At the r2SCAN+rVV10 level, P21/c Bi2O3(010) on P63/mmc InGaO3(0001) shows an interface separation energy of 0.98 J/m2, a minimum interfacial distance of 1.80 Å and an interface dipole of -0.30 eV.

According to r2SCAN+rVV10, monoclinic TiS3 (001) on a tetragonal AgTcO4 (001) substrate has an interface separation energy of 0.27 J/m2, a minimum interfacial distance of 2.95 Å and an interface dipole of -0.34 eV.

According to r2SCAN+rVV10 with HSE06 band edges, cubic antiperovskite Ca3PN (100) covered by orthorhombic CaCl2 (010) has a ΔEv (CaCl2 relative to Ca3PN) of -5.02 eV and a ΔEc (CaCl2 relative to Ca3PN) of 0.40 eV.

According to r2SCAN+rVV10 with HSE06 band edges, Pm-3m LaAlO3(110) on Fm-3m Cs2GeF6(110) has a ΔEv (LaAlO3 relative to Cs2GeF6) of 4.09 eV and a ΔEc (LaAlO3 relative to Cs2GeF6) of 0.16 eV.

At the r2SCAN with HSE06 band edges level, Tm/CdZnTe2 (110) (remark: this method failed a lab check: a barrier's change between two contacts on one III–V crystal; this method failed a lab check: a barrier's change between two nitrides or other such compounds on Si or Ge; 4f levels left out) shows a Schottky barrier Φn of -0.13 eV and a Schottky barrier Φp of 1.60 eV.

According to r²SCAN, Re/Si (001) has an energy per unit interface area of 1.12 J/m2.

According to r2SCAN+rVV10, RuAl(110) on Ti-ended Ti5Si3(0001) (Mn5Si3 structure) has an equilibrium interface separation deq of 1.23 Å.

According to r2SCAN+rVV10, P63/mmc Zr3Al3C5(0001) on Pnma SnS(100) has a minimum interfacial distance of 2.34 Å and an interface dipole of -1.08 eV.

At the r2SCAN+rVV10 with HSE06 band edges level, tetragonal WO3 (001) covered by cubic antiperovskite K3AuO (100) shows a ΔEv (K3AuO relative to WO3) of 1.56 eV and a ΔEc (K3AuO relative to WO3) of 1.30 eV.

At the r²SCAN level, PtGe2(100)/Ge(001) interface with P substituted for Ge (1.55 × 10¹⁴ atoms per square centimeter) (remark: the contact is strongly strained; a lone dopant may differ; an idealized interface; this method failed its lab check) shows a relative energy when substituting for Ge in the bulk-like region of Ge (main interface site = 0) of 1.16 eV, a substitutional impurity energy in the seventh atomic plane of germanium, referenced to the principal interface site of 0.92 eV, a relative energy (Ge site in the 3rd Ge atomic layer vs. main interface site) of 0.49 eV, a substitutional impurity energy in the first atomic plane of germanium, referenced to the principal interfacial site of 0.14 eV, a site energy w.r.t. the main interface site (substituting for Ge, 1st PtGe2 atomic layer) of 0.00 eV and an energy change on moving the impurity from the main interface site to the Ge site in the second atomic layer of PtGe2 of 0.08 eV.

According to r2SCAN+rVV10 with HSE06 band edges, rock-salt MgO (100) with a cubic HfRu (100) overlayer (remark: this method failed a lab check: a barrier's change between two metals on one substrate) has a Schottky barrier Φn of 3.18 eV and a Schottky barrier Φp of 3.51 eV.

According to r2SCAN with hybrid band edges, Sn0.9Ta0.1O2.05/GaN (remark: a learned potential made the glass; this method failed a lab check: barrier for electrons) has a conduction band offset (CBO, Sn0.9Ta0.1O2.05 relative to GaN) of -0.83 eV.

At the r²SCAN level, Sb in place of Si at the interface of Er3Si5(11-21) on Si(001) (1.69×10¹⁴ per cm²) (remark: a nearly equal site gives another shift; a lone dopant may differ; an idealized interface; this method failed its lab check) shows a change in n-type Schottky barrier height (doped − undoped) of -0.37 eV.

According to r2SCAN+rVV10, hexagonal Ta2GaC (0001) on a tetragonal Sn (110) substrate has an interface separation energy of 3.09 J/m2, a minimum interfacial distance of 2.85 Å and a contact potential across the interface of 0.48 eV.

At the r2SCAN+rVV10 with HSE06 band edges level, R-3c Ga2O3(01-12) on Fm-3m ZrO2(110) shows a ΔEv (Ga2O3 relative to ZrO2) of -0.66 eV and a ΔEc (Ga2O3 relative to ZrO2) of -1.02 eV. When the interface of ZrO2 with Ga2O3 is measured, the valence band offset is 0.3 eV (ZrO2's edge is the higher, single crystal, ZrO2 by ALD, XPS Kraut method). When the interface of ZrO2 with Ga2O3 (β) is measured, the conduction band offset is 1.2 eV (in size, (-201) face, ZrO2 by ALD).

At the r2SCAN with HSE06 band edges level, TiC/4H-SiC (000-1) (remark: this method failed its lab check) shows a Schottky barrier Φn of 0.32 eV and a Schottky barrier Φp of 2.82 eV.